Calculated properties

amorphous HfO2 with 6.7 OH per nm², dicarbonyl(cyclopentadienyl)cobalt adsorbed, 1.19 nm² cell | transition-state theory on optB88-vdW//r2SCAN+rVV10 (remark: not checked against measurements; one patch of a glass that a learned potential made) | Arrhenius activation energy of molecular desorption at 250 °C 0.92 eV | base-10 logarithm of the rate constant for desorption of the intact molecule in s⁻¹ at 150 °C 6.9 | base-10 logarithm of the rate constant for desorption of the intact molecule in s⁻¹ at 250 °C 9.0 | base-10 logarithm of the rate constant for desorption of the intact molecule in s⁻¹ at 350 °C 10.4 | base-10 logarithm of the rate constant for desorption of the intact molecule in s⁻¹ at 450 °C 11.4
SiOCH model surface of methylated a-SiO2 (2.8 Si-CH3/nm², 1.4 OH/nm²), dicobalt hexacarbonyl tert-butylacetylene adsorbed on a full inhibitor layer of (dimethylamino)trimethylsilane (bound by SiMe3(NMe2) + H* → SiC3H9* + C2H7N; 0.7 per nm²), 1.45 nm² supercell | transition-state theory on optB88-vdW//r2SCAN+rVV10 (remark: not checked against measurements; one patch of a glass that a learned potential made; the slab may have a lower form; with estimated vibrations) | Arrhenius activation energy of molecular desorption at 250 °C 0.93 eV | base-10 logarithm of the rate constant for desorption of the intact molecule in s⁻¹ at 150 °C 7.8 | base-10 logarithm of the rate constant for desorption of the intact molecule in s⁻¹ at 250 °C 9.9 | base-10 logarithm of the rate constant for desorption of the intact molecule in s⁻¹ at 350 °C 11.4
clean (111) surface of copper, (tert-butylimido)tris(dimethylamido)tantalum adsorbed, 1.48 nm² supercell | transition-state theory on r2SCAN+rVV10 | Arrhenius activation energy of molecular desorption at 250 °C 1.94 eV | log10 of the pre-exponential for desorption of the adsorbed molecule without reaction, in s⁻¹, at 250 °C 22.7 | base-10 logarithm of the rate constant for desorption of the intact molecule in s⁻¹ at 150 °C -0.5 | base-10 logarithm of the rate constant for desorption of the intact molecule in s⁻¹ at 250 °C 4.0 | base-10 logarithm of the rate constant for desorption of the intact molecule in s⁻¹ at 350 °C 7.0 | base-10 logarithm of the rate constant for desorption of the intact molecule in s⁻¹ at 450 °C 9.1
clean (110) surface of tungsten, dicarbonyl(methylcyclopentadienyl)(nitrosyl)molybdenum adsorbed on a full inhibitor layer of aniline (bound by aniline → C6H6N* + ½ H2; 2.7 per nm²), 1.48 nm² supercell | transition-state theory on optB88-vdW//r2SCAN+rVV10 (remark: not checked against measurements; with estimated vibrations) | Arrhenius activation energy of molecular desorption at 250 °C 0.86 eV | base-10 logarithm of the rate constant for desorption of the intact molecule in s⁻¹ at 150 °C 7.6 | base-10 logarithm of the rate constant for desorption of the intact molecule in s⁻¹ at 250 °C 9.6 | base-10 logarithm of the rate constant for desorption of the intact molecule in s⁻¹ at 350 °C 10.9
bare Mo(110), triisobutylaluminium adsorbed on a full inhibitor layer of aniline (bound by aniline → C6H6N* + ½ H2; 2.6 per nm²), less one molecule per cell,, 1.54 nm² cell | transition-state theory on optB88-vdW//r2SCAN+rVV10 (remark: not checked against measurements; with estimated vibrations) | Arrhenius activation energy of molecular desorption at 250 °C 1.75 eV | base-10 logarithm of the rate constant for desorption of the intact molecule in s⁻¹ at 150 °C -1.4 | base-10 logarithm of the rate constant for desorption of the intact molecule in s⁻¹ at 250 °C 2.6 | base-10 logarithm of the rate constant for desorption of the intact molecule in s⁻¹ at 350 °C 5.3
clean (0001) surface of ruthenium, tetrakis(dimethylamido)hafnium adsorbed on a full inhibitor layer of p-toluidine (bound by toluidine → C7H8N* + ½ H2; 1.9 per nm²), less one molecule per cell,, 1.57 nm² supercell | transition-state theory on rev-vdW-DF2//r2SCAN+rVV10 (remark: not checked against measurements; with estimated vibrations) | Arrhenius activation energy of molecular desorption at 250 °C 1.88 eV | base-10 logarithm of the rate constant for desorption of the intact molecule in s⁻¹ at 150 °C 1.2 | base-10 logarithm of the rate constant for desorption of the intact molecule in s⁻¹ at 250 °C 5.5 | base-10 logarithm of the rate constant for desorption of the intact molecule in s⁻¹ at 350 °C 8.4
amorphous Si3N4 film surface with NH2 and NH site densities of 4.3 and 4.3 nm⁻², respectively, Mo(C6H6)2 adsorbed on a full inhibitor layer of acetylacetone (enol) (bound by Hacac + NH2* → C5H7O2* + NH3; 3.4 per nm²), less one molecule per cell,, 1.16 nm² supercell | transition-state theory on rev-vdW-DF2//r2SCAN+rVV10 (remark: not checked against measurements; a structure isn't fully relaxed; one patch of a glass that a learned potential made; the slab has a lower form; with estimated vibrations) | Arrhenius activation energy of molecular desorption at 250 °C 0.50 eV | base-10 logarithm of the rate constant for desorption of the intact molecule in s⁻¹ at 150 °C 10.4 | base-10 logarithm of the rate constant for desorption of the intact molecule in s⁻¹ at 250 °C 11.6 | base-10 logarithm of the rate constant for desorption of the intact molecule in s⁻¹ at 350 °C 12.4
clean (111) surface of rhodium, MoO2Cl2 adsorbed on a full inhibitor layer of butanethiol (bound by BuSH → C4H9S* + ½ H2; 7.0 per nm²), less one molecule per cell,, 0.99 nm² supercell | transition-state theory on r2SCAN+rVV10 (remark: not checked against measurements; r2SCAN+rVV10's magnetism here may be an artefact; the reference layer relaxed to a lower form; with estimated vibrations) | Arrhenius activation energy of molecular desorption at 400 °C 0.55 eV | log10 of the pre-exponential for desorption of the adsorbed molecule without reaction, in s⁻¹, at 400 °C 16.4 | base-10 logarithm of the rate constant for desorption of the intact molecule in s⁻¹ at 250 °C 11.1 | base-10 logarithm of the rate constant for desorption of the intact molecule in s⁻¹ at 400 °C 12.3 | base-10 logarithm of the rate constant for desorption of the intact molecule in s⁻¹ at 550 °C 13.0